DFT results

compound, symmetry, system, theory, remark, result
dissociative electron attachment to gas-phase CrO2(OH) forming OH⁻ and CrO2, -, -, B2GP-PLYP-D3(BJ)//ωB97X-D3(BJ), not checked against measurements; the double hybrid and the other functionals disagree; spin-contaminated, thermodynamic threshold energy at 0 K 0.94 eV
the reaction SiCl3N(C(CH3)(NCH3))(CH3)* → SiCl2N(C(CH3)(NCH3))(CH3)* + Cl* on Si-terminated NiSi2(111), -, -, r²SCAN+rVV10//rev-vdW-DF2, "the same calculation in rev-vdW-DF2 missed its lab check; a lower, chelated state may have been missed; the saddle is mainly another motion than the bond's breaking", "forward barrier Ea,fwd, referenced to the adsorbed reactant 0.34 eV"
Me-amd* + SiH* formation from SiHN(C(CH3)(NCH3))(CH3)* on a (111)-oriented Ni surface, -, "Me-amd: N,N'-dimethylacetamidinate", r²SCAN+rVV10//rev-vdW-DF2, the same calculation in rev-vdW-DF2 missed its lab check, "forward barrier Ea,fwd, referenced to the adsorbed reactant 0.26 eV"
IrB, Cmcm, -, rev-vdW-DF2, -, energy of a P63/mmc polymorph relative to this structure 0.020 eV per atom; energy of a P-6m2 polymorph relative to this structure 0.012 eV per atom
Zn-doped rutile TiO2 with 1 Zn replacing Ti and 1 O vacancy per 8 formula units, -, "single-domain Cm phase, lowest-energy configuration sampled, clamped at its stress-free lattice, 0 K, parent rutile axes ordered a ≤ b", r²SCAN+rVV10 with PBEsol's Born charges and ε∞, "this method missed its lab check; the cell is polar, so this may be a frozen ferroelectric's response; undoped rutile TiO2 comes out much too soft", smallest principal component of the static permittivity tensor 56.4; middle eigenvalue of the static dielectric tensor 66.6; static dielectric constant κ along the highest-permittivity principal axis 95.9
interstitial oxygen in amorphous indium gallium oxide (In:Ga = 2:1), -, "O_a–O_b peroxo species when q = 0, r(O_a–In) = 2.26, 2.35 Å, r(O_b–Ga) = 1.93 Å, r(O_b–In) = 2.21, 2.40 Å", HISS, "a learned potential made the glass; not checked against measurements, and a related check on crystals missed; a single hole may be bound too weakly; one site in one model; includes a lasting rearrangement of the glass", U_eff -0.25 eV
vacant O site in low-density amorphous InGaZnO4 (mass density 5.24 g/cm³), -, "realization no. 4 of the 168-atom cell, electron chemical potential at the CBM, atomic reference ½O2", HSE06, a learned potential made the glass; not checked against measurements, "formation energy of the energetically most favourable site, charge +2 2.27 eV; formation energy of the energetically most favourable site, charge 0 2.59 eV"
the aqueous oxidation of the Ge-Si bond of GeH2(SiH3)-SiH3 (a cluster model of SiGe) by Cl2, -, "3 further explicit waters, etchant at 1 mol/L, one-step oxidation", r²SCAN-D4/SMD//B3LYP-D4, this method missed its lab check; the change with temperature is unreliable; ωB97M-V's barriers for Ge and SiGe are far above those from measured etch rates, decadic logarithm of the Eyring–Polanyi rate per bond in s⁻¹ at 80 °C with etchant at 1 mol dm⁻³ 1.2
methylated a-SiO2 (SiOCH model) with 2.8 Si-CH3 and 1.4 OH per nm², -, "reaction OH* + aniline → NHPh* + H2O, A = 1.45 nm², P = 10 Pa", transition-state theory on rev-vdW-DF2//r²SCAN+rVV10, this method missed its lab check on sticking probabilities; one patch of a glass that a learned potential made; the slab may have a lower form; with estimated vibrations, "log10 of net reaction events per site per second at 150 °C, disregarding competing reactions -11.6; log10 of net reaction events per site per second at 250 °C, disregarding competing reactions -9.7; log10 of net reaction events per site per second at 350 °C, disregarding competing reactions -8.4; log10 of net reaction events per site per second at 450 °C, disregarding competing reactions -7.4"
Li2ZnSi (lithium zinc silicide), P6_3/mmc, after r2SCAN structural relaxation, HSE06 + Boltzmann transport with a constant mean free path, the same calculation in r2SCAN missed its lab check; so anisotropic that a polycrystal's value can lie far from the mean, "ordinary Hall coefficient R0 at 295 K in a weak field parallel to a (negative for electron-like carriers) -23.6 ×10⁻¹⁰ m³/C; ordinary weak-field Hall coefficient at 295 K with the field along the c axis (negative for electron-like carriers) 27.6 ×10⁻¹⁰ m³/C; ordinary Hall coefficient R0 in the weak-field limit at 295 K, averaged over directions (negative for electron-like carriers) -6.53 ×10⁻¹⁰ m³/C"
diamond cubic silicon, Fd-3m, "antimony-hydrogen pair (Sb_Si–H_i), N↑ − N↓ equivalent to 0 μB at q = +2 and 1 μB at q = +1", r²SCAN + one-dimensional multiphonon theory with HSE06 coupling, "one charge is never the lowest (negative U); the pair isn't bound at some charges; from an extrapolated curve; other routes probably dominate; such values missed their lab check badly, and real capture can be far faster", "electron capture cross-section σn at 300 K via direct multiphonon emission, defect charge q = +2 before capture 1.1e-18 cm²"
"bilayer MoS2 (0° twist, sliding from AbA BcB to AbA CaC)", -, "P⊥ = 1 GPa, sites bottom → top, anions uppercase", HSE06-D3(BJ) on r²SCAN+rVV10 geometries, not checked against measurements, change in the electrostatic potential step (top vacuum minus bottom vacuum) 129.6 mV; reversible 2D polarisation P⊥ (half the absolute change in perpendicular dipole moment per unit area) 0.574 pC/m